According to r2SCAN+rVV10, Ca5Al2Bi6 (Pbam) has a mean Bader charge (Ca) of 1.39 e, a mean Bader charge (Al) of 1.22 e and a mean Bader charge (Bi) of -1.56 e.
At the DFT (r2SCAN) level, La2Ni3RhGe4 (P-4m2) shows a mean Bader charge (La) of 1.55 e, a mean Bader charge (Ni) of -0.41 e, a mean Bader charge (Rh) of -0.73 e and a mean Bader charge (Ge) of -0.29 e.
According to DFT (r2SCAN), rock-salt dysprosium monoselenide has a mean Bader charge (Dy) of 1.60 e and a mean Bader charge (Se) of -1.60 e.
At the r2SCAN+rVV10 level, orthorhombic Cs$_{3}$ZnI$_{5}$ (Pnma) shows a mean Bader charge (Cs) of 0.82 e, a mean Bader charge (Zn) of 0.80 e and a mean Bader charge (I) of -0.65 e.
According to DFT (r2SCAN), GaTa<sub>5</sub>Si<sub>2</sub> (I4/mcm, #140) has a mean Bader charge (Ta) of 0.72 e, a mean Bader charge (Ga) of -1.04 e and a mean Bader charge (Si) of -1.28 e.
According to DFT (r2SCAN), Ga<sub>2</sub>GeO<sub>5</sub> (Pnnm, #58) has a mean Bader charge (Ga) of 2.03 e, a mean Bader charge (Ge) of 2.50 e and a mean Bader charge (O) of -1.31 e.
According to r2SCAN+U+rVV10, MnVI6 (C2/m) has a mean Bader charge (Mn) of 1.20 e, a mean Bader charge (V) of 1.42 e and a mean Bader charge (I) of -0.44 e.
At the DFT (r2SCAN) level, SrNiIO6 (C2, monoclinic) shows a mean Bader charge (Sr) of 1.72 e, a mean Bader charge (Ni) of 1.47 e, a mean Bader charge (I) of 3.61 e and a mean Bader charge (O) of -1.13 e.